DFT results

According to DFT-r2SCAN, Au2MnGeS4 (I-4) (on the lattice of Ag2MnGeS4) has an average nearest-neighbor distance of 2.347 angstrom and a ⟨d⟩ from the Au site to its 4 NNs of 2.532 angstrom.
According to DFT-PBEsol, KAu2SbSe4 (I-42m) (on the lattice of KAg2SbSe4) has an average nearest-neighbor distance of 2.673 angstrom and a ⟨d⟩ from the Au site to its 4 NNs of 2.622 angstrom.
According to DFT-r2SCAN, wurtzite indium phosphide (P6_3mc) (-2.4% biaxial strain in the (11-20) plane, other dimensions held) has an average nearest-neighbor distance of 2.511 angstrom, a distance from phosphorus to the closest atom in its first coordination shell of 2.511 angstrom and a maximum distance from P to its first-shell neighbors of 2.520 angstrom.
At the DFT-r2SCAN level, ordered Cd0.25Zn0.75S0.25Se0.75 (P3m1) (on the lattice of MgZn3SSe3) shows an average nearest-neighbor distance of 2.415 angstrom and a ⟨d⟩ from the Cd site to its 4 NNs of 2.580 angstrom.
According to DFT-r2SCAN, Ir2AgAuSn8 (I4/mmm) (+4.5% shear strain between [001] and [100]) has an average nearest-neighbor distance of 2.776 angstrom, a distance from gold to the closest atom in its first coordination shell of 2.841 angstrom and a maximum distance from Au to its first-shell neighbors of 2.915 angstrom.
According to DFT-r2SCAN, Ca2RhPt3 (R-3m) (+2.25% shear strain between [1-100] and [0001]) has an average nearest-neighbor distance of 2.825 angstrom, a distance from calcium to the closest atom in its first coordination shell of 3.126 angstrom and a maximum distance from Ca to its first-shell neighbors of 3.305 angstrom.
According to DFT-r2SCAN, Ba2YAlO5 (Imma) (on the lattice of Ba2InAlO5) has an average nearest-neighbor distance of 2.079 angstrom and a ⟨d⟩ from the Y site to its 6 NNs of 2.213 angstrom.
At the DFT-r2SCAN level, In5GaP2Bi4 (C2) (on the lattice of In5GaAs2Bi4) shows an average nearest-neighbor distance of 2.668 angstrom and a ⟨d⟩ from the P site to its 4 NNs of 2.606 angstrom.
According to DFT-r2SCAN, W5Ru3 (Pm) (on the lattice of W5Mo3) has an average nearest-neighbor distance of 2.567 angstrom and an average first-shell bond length around the Ru site of 2.896 angstrom.
According to DFT-r2SCAN, ScSeF (P6_3/mmc) (on the lattice of YSeF) has an average nearest-neighbor distance of 2.547 angstrom and a ⟨d⟩ from the Sc site to its 3 NNs of 2.297 angstrom.
At the DFT-r2SCAN level, kotulskite (PdTe) (P63/mmc) (+1% biaxial strain in the (0001) plane, other dimensions held) shows an average nearest-neighbor distance of 2.830 angstrom, a distance from palladium to the closest atom in its first coordination shell of 2.830 angstrom and a maximum distance from Pd to its first-shell neighbors of 2.868 angstrom.
At the DFT-r2SCAN level, HfIrCu2 (P4/mmm) (on the lattice of HfIrRh2) shows an average nearest-neighbor distance of 2.775 angstrom and a ⟨d⟩ from the Cu site to its 12 NNs of 2.775 angstrom.
According to DFT-r2SCAN, SrPtF (R-3m) (on the lattice of BaPtF) has an average nearest-neighbor distance of 2.599 angstrom and a ⟨d⟩ from the Sr site to its 4 NNs of 2.693 angstrom.
According to DFT-r2SCAN, ZnPb3S3Se (R3m) (remark: doubtful: the cell's symmetry or starting geometry may have kept it from a lower structure) has an average nearest-neighbor distance of 2.861 angstrom, a unit-cell parameter c of 40.71 angstrom and a ⟨d⟩ from the Zn site to its 6 NNs of 2.681 angstrom.
At the DFT-r2SCAN level, K2CdSiSe4 (I-42m) (on the lattice of Ag2CdSiSe4) shows an average nearest-neighbor distance of 2.384 angstrom and a ⟨d⟩ from the K site to its 4 NNs of 2.771 angstrom.
At the DFT-r2SCAN level, Hg3S2Se (Imm2) (on the lattice of Cd3S2Se) shows an average nearest-neighbor distance of 2.562 angstrom and a ⟨d⟩ from the Hg site to its 4 NNs of 2.583 angstrom.
At the DFT-r2SCAN level, ordered Rb0.5K0.5LiSe (P4mm) (+3% biaxial strain in the (110) plane, other dimensions held) shows an average nearest-neighbor distance of 2.930 angstrom, a distance from rubidium to the closest atom in its first coordination shell of 3.454 angstrom and a maximum distance from Rb to its first-shell neighbors of 3.596 angstrom.
According to DFT-r2SCAN, Y3Co2Ga (P4/mmm) (-2.25% biaxial strain in the (001) plane, other dimensions held) has an average nearest-neighbor distance of 2.918 angstrom, a distance from yttrium to the closest atom in its first coordination shell of 2.877 angstrom and a maximum distance from Y to its first-shell neighbors of 3.373 angstrom.
At the DFT-r2SCAN level, dititanium oxide (P4_2/mnm) (on the lattice of Zr2O) shows an average nearest-neighbor distance of 2.111 angstrom and a ⟨d⟩ from the Ti site to its 3 NNs of 2.287 angstrom.
According to DFT-r2SCAN, SrPb2SnTe4 (P2/m) (on the lattice of CaPb2SnTe4) has an average nearest-neighbor distance of 3.215 angstrom and a ⟨d⟩ from the Sr site to its 6 NNs of 3.255 angstrom.
At the DFT-r2SCAN level, NaIrF6 (R-3) (+3% uniaxial strain along [1-100], other dimensions held) shows an average nearest-neighbor distance of 1.935 angstrom.
According to DFT-r2SCAN, SrPtTeO6 (P312) (-4.5% biaxial strain in the (0001) plane, other dimensions held) has an average nearest-neighbor distance of 1.974 angstrom, a distance from oxygen to the closest atom in its first coordination shell of 1.911 angstrom and a maximum distance from O to its first-shell neighbors of 1.975 angstrom.
According to DFT-HSE06, ordered Mg0.25Hg0.25Zn0.5S (R3m) (+2.4% biaxial strain in the (0001) plane, other dimensions held) has an average nearest-neighbor distance of 2.421 angstrom, a distance from magnesium to the closest atom in its first coordination shell of 2.475 angstrom and a maximum distance from Mg to its first-shell neighbors of 2.479 angstrom.
At the DFT-HSE06 level, ordered LiSe0.75S0.25 (P3m1) (+3.6% shear strain between [0001] and [11-20]) shows an average nearest-neighbor distance of 2.479 angstrom.